Simulation summary

- YIn2N3 (P-3m1): optB88-vdW conduction-band effective mass 0.14 m0
- orthorhombic BiNbO₄ (No. 65): DFT (PBE) conduction-band effective mass 0.57 m0
- monoclinic SnSi₄ (No. 8), under biaxial strain of +1% in the (010) plane: DFT (PBE) (remark: doubtful: the gap is so narrow that the bands may be inverted) conduction-band effective mass 0.25 m0
- trigonal InGaAlP₃ (No. 156): AM05 conduction-band effective mass 0.13 m0